First-principles data

rev-vdW-DF2 predicts that Si2H6 adsorbed on Rh(111) precovered with 9.9 F per nm² (1.01 nm² cell) (remark: it may split as it lands) has a shortest Si–Rh bond length between adsorbate and surface of 2.39 angstrom, a shortest H–Rh bond length between adsorbate and surface of 1.62 angstrom, a r_max(Si–H), adsorbate-internal bonds of 1.82 angstrom and a r(Si–Si) within the adsorbate of 2.35 angstrom.